Computed values

## Np<sub>3</sub>ScK<sub>4</sub>S<sub>8</sub> in R-3m
r²SCAN+rVV10 shifted to the HSE06 gap results
theoretical absorption onset energy minus bandgap: 0.09 eV
photon energy at which the direct absorption coefficient reaches 10 μm⁻¹: 1.79 eV
direct-transition absorption coefficient α(589 nm): 19 per μm
ideal solar cell efficiency η (thickness L = 0.5 μm, direct absorption): 30.0 %

## InBi<sub>3</sub>Te<sub>6</sub> in Cmc2<sub>1</sub>
r²SCAN+rVV10 results
V<sub>zz</sub>(In): -7.00 ×10²¹ V/m²
In quadrupolar asymmetry parameter η<sub>Q</sub>: 0.13
modulus of the indium nuclear quadrupole coupling e²Qq/h: 131 MHz
In NQR frequency ν<sub>NQR</sub> (highest line): 21.7 MHz

## FeTaB<sub>4</sub> in P6/mmm
r²SCAN results
mean atoms-in-molecules (AIM) basin volume for Ta: 11.2 Å^3
mean atoms-in-molecules (AIM) basin volume for Fe: 8.8 Å^3
mean atoms-in-molecules (AIM) basin volume for B: 7.8 Å^3

## YCa<sub>2</sub>Sr<sub>3</sub>Te<sub>6</sub> in C2/m
r²SCAN+rVV10 results
elastic constant C<sub>44</sub>: 45.2 GPa
elastic constant C<sub>55</sub>: 22.7 GPa
elastic constant C<sub>66</sub>: 19.7 GPa
elastic constant C<sub>15</sub>: 11.1 GPa
elastic constant C<sub>25</sub>: -6.5 GPa
elastic constant C<sub>35</sub>: -5.4 GPa

## Ga<sub>2</sub>MnTeSe<sub>3</sub> in P1
r²SCAN+rVV10 results
Mn-site μ<sub>spin</sub> magnitude (incl. SOC): 4.27 μB

## AuPd<sub>5</sub>As<sub>2</sub> in Immm
r²SCAN results
interband imaginary permittivity ε″ at 3 eV: 11
interband imaginary permittivity ε″ at 5 eV: 6.7

## K4W2OCl10 in I4/mmm
HSE results
theoretical VBM–CBM gap: 1.81 eV

## Au<sub>8</sub>Ag<sub>2</sub>Mg in C2/m
r²SCAN results
Re(ε) at 633 nm: -16
absorptive part ε<sub>2</sub> of the complex permittivity for 633 nm light: 4.3